Computed values

the first transition state in the aqueous oxidation of the Si-Sb bond of SiH2(OH)-SbH2 (a cluster model of antimony-doped silicon) by H2O2 with HCl, 3 further explicit waters, etchant at 1 mol/L, its parts already together, multistep oxidation; at this point: Si-O forms and H transfer
functional: ωB97M-V/SMD//B3LYP-D4
Wiberg bond index (WBI) for the Si-Sb bond to the departing group: 0.93
intrinsic atomic orbital partial charge on the central silicon atom: 0.88 e
partial charge on the leaving antimony from intrinsic atomic orbital analysis: 0.15 e
Wiberg bond index (WBI) for the incipient Si–O bond: 0.38